We ran HSE12s on a Nb6PtGa(100) slab (I4/mmm) (11.9 Å film) and found that its D(E) averaged from about 0.2 eV below to about 0.2 eV above E_F is 0.802 states/eV per atom. We ran DFT-r2SCAN on the point defect Pd_i (q = 0) in Rb2PdF2Cl2 (Cmmm) (28-atom cell) (remark: doubtful: the moment doesn't fit the electron count, so bands are partly filled on this k-mesh) and found that its computed largest spacing between adjacent energy levels near the Fermi level is 1.294 eV and its computed energy gap between occupied and unoccupied states is 0.000 eV. When the point defect V_Ag (q = 0) (site 1 of 2) in Ag2SnTe3 (Cc) (36-atom cell, from the pure elements) is calculated with DFT (LDA) (remark: doubtful: it includes the strain energy of another functional's geometry), the E_form is 0.64 eV. We ran HSEsol on a La3Rh2In3(010) slab (C2/m) (4.8 Å film) and found that its workfunction is 3.17 eV.